rev-vdW-DF2 run on monoclinic InVP2Cl2 (Pm, monoclinic), under biaxial strain of -0.5% in the (100) plane finished: mean atomic volume = 21 Å^3/atom
LDA run on rhombohedral NiFeOS (R3m, rhombohedral) (remark: doubtful) finished: net magnetization = 0.6 Bohr magnetons per atom
PBEsol run on orthorhombic Ag3In5Sn3Sb (Amm2, orthorhombic) finished: DOS within ~0.4 eV of E_F = 0.433 states/eV per atom
r2SCAN run on tetragonal HfNb2N3 (P4/mmm, tetragonal), 1.5 GPa finished: a-axis length = 3.134 Å, unit-cell parameter c = 13.38 Å, crystallographic density D_x = 10.27 g/cm³, average nearest-neighbor distance = 2.194 Å, shortest Hf–neighbor distance in the first coordination shell = 2.202 Å, distance from Hf to its farthest first-shell neighbor = 2.237 Å
rigid-ion Morse (force field) run on NiO, sheet, +1.6% uniaxial strain in its plane, at right angles to a shortest lattice vector finished: ΔE vs. the undeformed cell = 3.788 meV per atom, uniaxial stress (tension positive) = 1.874 N/m
r2SCAN run on MnLa2Se2Te2, 2D form finished: net magnetization = 0.7 Bohr magnetons per atom
MACE-MPA-0 (machine-learned potential) run on BaRh2 (Fd-3m) finished: G_VRH = 28.49 GPa, E_Hill = 77.41 GPa, single-crystal elastic constant C11 = 120.8 GPa, single-crystal elastic constant C12 = 76.26 GPa, single-crystal elastic constant C44 = 33.60 GPa, VRH Poisson's ratio = 0.358
PBEsol run on ScInN2 (C2/m), -0.75% biaxial strain in the (001) plane finished: a-axis length = 10.61 Å, unit-cell edge length b = 3.208 Å, unit-cell parameter c = 5.596 Å, crystallographic density D_x = 6.626 g/cm³, average nearest-neighbor distance = 2.241 Å, shortest Sc–neighbor distance in the first coordination shell = 2.211 Å
LDA run on orthorhombic SnPb2SiGe4 (Amm2, orthorhombic), under biaxial strain of -1.5% in the (010) plane finished: mean atomic volume = 26 Å^3/atom
r2SCAN run on BaSe2 (I4/mmm) finished: electron effective mass m* = 1.02 mₑ
LAK run on HfNb2TiC4 (R3m) finished: DOS within ~0.2 eV of E_F = 0.270 states/eV per atom
PBE run on tetragonal Pb2RuSnO6 (I4/m, tetragonal) finished: calculated bandgap = 0.0 eV
LDA run on trigonal InAgCu2 (P-3m1, trigonal) finished: avg. Fermi velocity v_F = 9.733 10⁵ m/s
GFN1-xTB (tight binding) run on hcp Ir (P63/mmc), -3% biaxial strain in the (0001) plane, other dimensions held finished: lowest zone-center optical phonon frequency (negative if imaginary) = 74.94 cm⁻¹
LDA run on ReSTe (P-3m1) (remark: doubtful: it includes the strain energy of another functional's geometry) finished: heat of formation = -0.1 eV per atom
AM05 run on orthorhombic Co4Ni3Cu (Pmmm, orthorhombic) finished: calculated bandgap = 0.0 eV